DFT results

According to r2SCAN, Bi2In2O7 (Fd-3m) has a density ρ of 8.34 g/cm³, a decomposition energy ΔE_d (compound minus competing phases) of 285 meV atom⁻¹, a cohesive energy (E_coh) of 3.82 eV/atom and a total DOS at the Fermi energy of 0.48 per eV per atom.

At the r2SCAN level, Hf7CuAl (Cmmm) shows a density ρ of 12.23 g/cm³, a decomposition energy ΔE_d (compound minus competing phases) of 36 meV atom⁻¹, a cohesive energy (E_coh) of 5.91 eV/atom and a total DOS at the Fermi energy of 0.86 per eV per atom.

According to r2SCAN, AuCu3-type YIn3 has a density ρ of 7.33 g/cm³, a decomposition energy ΔE_d (compound minus competing phases) of -96 meV atom⁻¹, a cohesive energy (E_coh) of 3.36 eV/atom and a total DOS at the Fermi energy of 0.49 per eV per atom.

According to r2SCAN, TiNi6Si (Fm-3m) has a density ρ of 8.18 g/cm³, a decomposition energy ΔE_d (compound minus competing phases) of 48 meV atom⁻¹, a cohesive energy (E_coh) of 5.04 eV/atom and a total DOS at the Fermi energy of 0.26 per eV per atom.

At the r2SCAN level, Ti5C2N (R-3m) shows a density ρ of 4.70 g/cm³, a decomposition energy ΔE_d (compound minus competing phases) of 74 meV atom⁻¹, a cohesive energy (E_coh) of 6.47 eV/atom and a total DOS at the Fermi energy of 0.56 per eV per atom.

At the r2SCAN level, MgTa4N3 (P-3) shows a density ρ of 13.11 g/cm³, a decomposition energy ΔE_d (compound minus competing phases) of 120 meV atom⁻¹, a cohesive energy (E_coh) of 6.98 eV/atom and a total DOS at the Fermi energy of 0.52 per eV per atom.

According to r2SCAN, L21 Ni2TaAl has a density ρ of 10.34 g/cm³, a decomposition energy ΔE_d (compound minus competing phases) of 13 meV atom⁻¹, a cohesive energy (E_coh) of 5.69 eV/atom and a total DOS at the Fermi energy of 0.51 per eV per atom.

At the r2SCAN level, Ta3NiB5 (P-62m) shows a density ρ of 12.31 g/cm³, a cohesive energy (E_coh) of 7.32 eV/atom and a total DOS at the Fermi energy of 0.117 per eV per atom.

Experimentally, TeO3 (R-3c) has a density of 5.07 g/cm³. At the r2SCAN+rVV10 level, TeO3 (R32) shows a density ρ of 6.61 g/cm³, a decomposition energy ΔE_d (compound minus competing phases) of 38 meV atom⁻¹ and a cohesive energy (E_coh) of 3.74 eV/atom.

At the r2SCAN level, ZrNb3Re4 (Im-3m) shows a density ρ of 13.94 g/cm³, a decomposition energy ΔE_d (compound minus competing phases) of 31 meV atom⁻¹, a cohesive energy (E_coh) of 7.22 eV/atom and a total DOS at the Fermi energy of 0.57 per eV per atom.

According to r2SCAN, ZrSi2N4 (R-3m) has a density ρ of 4.28 g/cm³ and a cohesive energy (E_coh) of 6.07 eV/atom.

At the r2SCAN+rVV10 level, Ta4CN (P312) shows a density ρ of 15.47 g/cm³, a decomposition energy ΔE_d (compound minus competing phases) of 5 meV atom⁻¹, a cohesive energy (E_coh) of 8.55 eV/atom and a total DOS at the Fermi energy of 0.29 per eV per atom.

According to r2SCAN, hexagonal perovskite barium nickel trioxide has a density ρ of 6.14 g/cm³ and a cohesive energy (E_coh) of 5.00 eV/atom.

At the r2SCAN level, Ti3TaN (Pm-3m) shows a density ρ of 7.79 g/cm³, a decomposition energy ΔE_d (compound minus competing phases) of 77 meV atom⁻¹, a cohesive energy (E_coh) of 6.16 eV/atom and a total DOS at the Fermi energy of 0.52 per eV per atom.

According to r2SCAN, Ti2WIn (Fm-3m) has a density ρ of 9.58 g/cm³, a decomposition energy ΔE_d (compound minus competing phases) of 107 meV atom⁻¹, a cohesive energy (E_coh) of 5.05 eV/atom and a total DOS at the Fermi energy of 0.71 per eV per atom.

According to r2SCAN, Ta2N3F (C2/m) has a density ρ of 8.55 g/cm³, a decomposition energy ΔE_d (compound minus competing phases) of 58 meV atom⁻¹ and a cohesive energy (E_coh) of 6.85 eV/atom.

At the r2SCAN level, Sr9In3O2 (P-3m1) shows a density ρ of 4.37 g/cm³, a decomposition energy ΔE_d (compound minus competing phases) of 30 meV atom⁻¹, a cohesive energy (E_coh) of 3.19 eV/atom and a total DOS at the Fermi energy of 0.63 per eV per atom.

At the r2SCAN level, ZrNbAl6 (Cmmm) shows a density ρ of 4.34 g/cm³, a decomposition energy ΔE_d (compound minus competing phases) of 28 meV atom⁻¹, a cohesive energy (E_coh) of 4.68 eV/atom and a total DOS at the Fermi energy of 0.25 per eV per atom.

According to r2SCAN, Ni9Ge2Si (P-3m1) has a density ρ of 8.93 g/cm³, a decomposition energy ΔE_d (compound minus competing phases) of 80 meV atom⁻¹, a cohesive energy (E_coh) of 4.75 eV/atom and a total DOS at the Fermi energy of 0.64 per eV per atom.

According to PBEsol, Sr4PbTi3O12 (P21) has a density ρ of 5.94 g/cm³ and a decomposition energy ΔE_d (compound minus competing phases) of 25 meV atom⁻¹.

According to r2SCAN, ZrNi2RuBe2 (Cmmm) has a density ρ of 7.55 g/cm³, a decomposition energy ΔE_d (compound minus competing phases) of 106 meV atom⁻¹, a cohesive energy (E_coh) of 5.26 eV/atom and a total DOS at the Fermi energy of 0.39 per eV per atom.

At the r2SCAN+rVV10 level, LaSc26Bi13 (P4mm) shows a density ρ of 6.70 g/cm³, a decomposition energy ΔE_d (compound minus competing phases) of 36 meV atom⁻¹, a cohesive energy (E_coh) of 4.31 eV/atom and a total DOS at the Fermi energy of 0.67 per eV per atom.

When TiC (Fm-3m) is measured, the density is 4.93 g/cm³ (fcc) and the cohesive energy is 7.1 eV per atom (cubic, atomization energy from thermochemical data at 298 K). According to r2SCAN, rock-salt TiC (Fm-3m) has a density ρ of 4.91 g/cm³, a decomposition energy ΔE_d (compound minus competing phases) of -48 meV atom⁻¹, a cohesive energy (E_coh) of 7.13 eV/atom and a total DOS at the Fermi energy of 0.12 per eV per atom.

According to r2SCAN, Hf2OsZn (P4/mmm) has a density ρ of 14.67 g/cm³, a cohesive energy (E_coh) of 6.10 eV/atom and a total DOS at the Fermi energy of 0.126 per eV per atom.

According to r2SCAN, antiperovskite Ca3SnO has a density ρ of 3.79 g/cm³, a decomposition energy ΔE_d (compound minus competing phases) of -60 meV atom⁻¹ and a cohesive energy (E_coh) of 4.28 eV/atom.

At the r2SCAN level, Hf5Pb3 (P63/mcm) shows a density ρ of 13.84 g/cm³, a cohesive energy (E_coh) of 5.15 eV/atom and a total DOS at the Fermi energy of 0.544 per eV per atom.

According to r2SCAN, Sc2B2O (P63/mmc) has a density ρ of 4.07 g/cm³, a decomposition energy ΔE_d (compound minus competing phases) of 18 meV atom⁻¹, a cohesive energy (E_coh) of 6.51 eV/atom and a total DOS at the Fermi energy of 0.28 per eV per atom.

At the r2SCAN level, Pt3Ge2 (Cmcm) shows a density ρ of 14.99 g/cm³, a decomposition energy ΔE_d (compound minus competing phases) of 10 meV atom⁻¹, a cohesive energy (E_coh) of 5.40 eV/atom and a total DOS at the Fermi energy of 0.36 per eV per atom.

According to r2SCAN+rVV10, Ba3Cd2Sb2F4 (I4/mmm) has a density ρ of 6.04 g/cm³, a decomposition energy ΔE_d (compound minus competing phases) of 10 meV atom⁻¹ and a cohesive energy (E_coh) of 4.31 eV/atom.

At the r2SCAN level, Hf6NiAlSb (P-6) shows a density ρ of 11.80 g/cm³, a cohesive energy (E_coh) of 5.90 eV/atom and a total DOS at the Fermi energy of 0.599 per eV per atom.

At the r2SCAN level, NH4NaLi2Lu3Be2F17 (P31c) shows a density ρ of 4.71 g/cm³, a decomposition energy ΔE_d (compound minus competing phases) of 66 meV atom⁻¹ and a cohesive energy (E_coh) of 5.02 eV/atom.

According to r2SCAN+U, Ba2CuO3 (Immm) has a density ρ of 6.27 g/cm³ and a decomposition energy ΔE_d (compound minus competing phases) of -24 meV atom⁻¹.